First-principles data

formula  space group  system  method  remark  result  observed
HfTa2Si6  #21  -  PET-MAD-S 1.6 (machine-learned potential)  -  bulk modulus 159 GPa  -
TaW2MoS8  #25  P-on-S substitution (next to 2 Ta and 1 W), 1 in every 16 substituted  r2SCAN+D3(BJ)  -  unit-cell edge length a 3.217 Å; b-axis lattice constant 12.24 Å; lattice parameter c 5.563 Å; mean dopant-site bond length (CN = 3) 2.429 Å; atomic volume change ΔΩ/Ω_0 0.083 %  -
InAlO3  #155  -  PBEsol  -  average electron effective mass 0.26 mₑ  -
NaLiN2O6  #148  -  PBEsol  -  isotropic aggregate V_S 2.894 km/s; Debye temperature (elastic) 433.6 K  -
Mo2S3Se  #44  Fe-on-Mo substitution (next to 2 S and 4 Se), 1 in every 8 substituted  r2SCAN+D3(BJ)  -  unit-cell edge length a 3.192 Å; b-axis lattice constant 24.93 Å; lattice parameter c 5.559 Å; mean dopant-site bond length (CN = 6) 2.414 Å; atomic volume change ΔΩ/Ω_0 -0.445 %  -
SnCdSeTe  #160  Sb-on-Sn substitution, 1 in every 7 substituted  r2SCAN+SOC  doubtful: it includes the strain energy of another functional's geometry  substitution energy 0.68 eV  -
NaCuSe  P4/nmm  (100) surface, 10.1 Å film  r2SCAN  -  ⟨d_NN⟩ 2.567 Å; separation of the film's two opposite outermost atomic planes 8.336 Å; closest atom–atom distance 2.386 Å  -
HfSSe  #10  2D slab, 1-layer  PBE+D3(BJ)  -  cleavage energy 0.40 J m⁻²  -
K4PtPd  #166  -  PET-MAD-S 1.6 (machine-learned potential)  -  lowest q = 0 optical phonon frequency ν_opt (minus sign if imaginary) 39.15 1/cm  -
Lu2Pd2Pb  #127  (100) face, 11.5 Å thick layer  LDA  doubtful: it includes the strain energy of another functional's geometry  surface formation energy 1.40 J m⁻²  -
Mg3ZnSe3S  #123  -  PBEsol  -  mean atomic volume 19.1 Å3/atom  -
tantalum nitride  -  thin (10-10)-oriented layer, slab thickness of about 8 Å  PBE  -  density of states N(E) averaged over approximately E_F ± 0.2 eV 0.373 states/eV per atom  -
tetragonal hafnium oxide  -  (100) face, 19.5 Å thick layer  PBE  -  electron affinity 1.80 eV  HfO2 (phase not stated): electron affinity 2.5 eV
zinc chromite  #141  -  r2SCAN+rVV10  -  largest single-site spin moment (m_max) 2.403 μB  -
TiVSi4  #38  (010) face, 8.6 Å thick layer  rVV10  doubtful: it includes the strain energy of another functional's geometry  surface formation energy 1.80 J m⁻²  -
Al5GaAs2Sb4  #5  neutral Al vacancy (site 5 of 5), 36-atom cell, μ_i = μ_i(pure element)  MACE-MPA-0 (machine-learned potential)  -  energy of formation 1.91 eV  -